Formula	Case	Theory	Remark	Result
a-Al2O3 on a-SiO2	O atom (bonded to 3 Al at 1.73 to 1.91 Å; 2.2 Å from the defect's centre; 5.2 Å into the amorphous Al2O3 from the interface) at an O vacancy (charge 0; 4.4 Å into the amorphous Al2O3 from the interface) in a stack	r2SCAN ΔSCF on HSE06 geometries	atoms' shifts narrowly missed their lab check; one small model of the interface; includes a wider rearrangement of the stack; atoms move off their sites	core-level O 1s binding-energy shift (relative to the mean line inside the amorphous Al2O3 without the defect) -0.75 eV
amorphous 1:1:4 indium-gallium-zinc oxide	Zn atom (bonded to 4 O; 3.59 Å from the defect) at an O vacancy (charge +2; the missing O was bonded to 1 Ga and 3 Zn; nearest metals Zn at 1.8 Å, Zn at 2.3 Å, Zn at 2.3 Å, Ga at 2.3 Å and Ga at 3.2 Å)	r2SCAN	such values missed their lab check; a learned potential made the glass; includes a lasting rearrangement of the glass	quadrupole coupling C_Q of ⁶⁷Zn 16.3 MHz; field-gradient asymmetry η 0.30
layered hexagonal (held flat) ZnO with Mg on 8.33% of the cation sites	stress-free, one quasi-random Zn44Mg4O48 cell	PBEsol	not checked against measurements	lattice constant a 3.418 Å; lattice constant c 4.458 Å
clean (111) surface of rhodium	surface Rh atom (bonded to H and 9 Rh, and to Si of the adsorbate; 0.1 Å above the adsorbate-free surface's top heavy atom) beside reacted SiH2I2 (split into SiH (on Rh), H (on Rh) and 2 × I (on Rh)), surface coverage 1.01 nm⁻²	r2SCAN+rVV10	other products may be lower	bond length Rh-H 1.78 Å; shortest bond length Rh-Rh 2.65 Å; longest bond length Rh-Rh 2.78 Å; bond length Rh-Si (to the adsorbate) 2.28 Å
single Cu adatom on a coherently strained Pt bilayer on a substrate of Ru(0001)	-	r2SCAN+rVV10	the added element's arrangement is assumed	distance to the nearest Pt atom (at the easiest hop's saddle) 2.41 Å; height above the clean surface's outermost atom (at the easiest hop's saddle) 1.92 Å; Bader charge (at the easiest hop's saddle) 0.42 e; magnitude of its Hirshfeld spin moment (at the easiest hop's saddle) 0.00 μB
F_O defect in a-In-Zn-O (In/Zn = 1/2)	at an O site originally bonded to Zn at 1.95 Å, In at 2.15 Å, In at 2.23 Å, Zn at 2.46 Å, In at 2.48 Å, Fermi level at the conduction band minimum, against ½F2 and ½O2	r2SCAN	a learned potential made the glass; not checked against measurements; one site in one model; in a larger cell the conduction band may take its electrons	formation energy (charge -1) 1.61 eV
gas-phase ion-pair formation e⁻ + NMe2 → MeN=CH2⁺ + H⁻ + e⁻	parent molecule: dimethylaminyl radical	PBE0-D3(BJ)//ωB97X-D3(BJ)	not checked against measurements	thermochemical threshold energy at 0 K 9.80 eV
bare Mo(110)	reaction HfCl4 → HfCl3* + Cl*, 1.12 nm² cell, gas at 10 Pa	transition-state theory on rev-vdW-DF2//r2SCAN+rVV10	this method missed its lab check on sticking probabilities; an unconfirmed saddle; the product is barely a minimum; with estimated vibrations	log10 of the reverse rate constant in s⁻¹ (250 °C) 12.6